Simulation summary

Calculations on Sr3GeO5 (space group I4cm) with r²SCAN shifted to the HSE06 gap yield a photon energy at which the direct absorption coefficient reaches 1 μm⁻¹ of 4.70 eV, a computed onset energy in excess of the band gap Eg of 0.25 eV, a photon energy at which the direct absorption coefficient reaches 10 μm⁻¹ of 6.55 eV, a direct absorption coefficient at 589 nm of 0.00 per μm and a photovoltaic efficiency limit of a 0.5 μm film from direct optical transitions of 0.0 %.
With r²SCAN+rVV10, we obtain for Cs2CdZn2S4 (space group C2/m) a closest Zn–S contact distance of 2.30 Å, a closest Cd–S contact distance of 2.66 Å and a closest Cs–S contact distance of 3.51 Å.
With DFT (r2SCAN), we obtain for Ca2Pd2Au15 (space group R-3m) a CIELAB lightness L* of 81, an a* value of 2, a b* value of 8 and a chroma in the CIE L*a*b* colour space of 8.
With r²SCAN+U, we obtain for Na3Li3Mn2(CO3)2(PO4)2 (space group P1) a magnetic moment of 0.00 μB/atom.
Calculations on LiAgGeF6 (space group P-31c) with DFT (r2SCAN) yield a V/N of 13.0 A^3/atom.
Calculations on Cs3PmBi2Te6 (space group C2/m) with r²SCAN+rVV10 shifted to the HSE06 gap yield a refractive index at 589 nm normal to the ab plane of 3.18, a b-axis refractive index at 589 nm of 3.86 and a refractive index for 589 nm light polarised parallel to the a-axis of 3.87.
With DFT (r2SCAN), we obtain for BaCaPt10 (space group Pmmm) a spectral reflectance R(λ) at 450 nm of 60 %, a spectral reflectance R(λ) at 550 nm of 64 %, a spectral reflectance R(λ) at 633 nm of 63 % and a spectral reflectance R(λ) at 650 nm of 63 %.
Calculations on Fe2Co (space group Cmmm) with DFT (r2SCAN) yield a site-projected magnetic moment of Co of 1.91 μB.